Calculated properties

With MS0, we obtain for CClAs (I4mm) (at 1.5 GPa) an electron band mass of 0.91 mₑ. With HSE06+D3, we obtain for NbF5 (P4/n, #85) (at 3 GPa) an electron band mass of 2.64 mₑ. Calculations on ordered In0.5Al0.5S (Ima2, #46) with rev-vdW-DF2 yield an electron band mass of 0.34 mₑ. With LDA, we obtain for SeS (P1) (at 6 GPa) (remark: doubtful) an electron band mass of 0.78 mₑ.